With PBEsol ΔSCF on r2SCAN+rVV10 geometries, we obtain for a surface Si atom (bonded to H and 2 Si, and to Zn of the adsorbate; 0.1 Å above the adsorbate-free surface's top heavy atom) beside reacted ZnMe2 (split into CH3Zn (on Si) and CH3 (on Si)) on Si(100)-(2×1), with one H on each dimer atom (coverage 0.85 per nm²) (remark: its lab check passed, but had no case like this; other products may be lower) a core-level Si 2p3/2 binding energy (from the vacuum level of the adsorbate-free surface, calibrated to one measured line) of 103.95 eV and a core-level Si 2p3/2 binding-energy shift (relative to the substrate's own line) of -0.04 eV.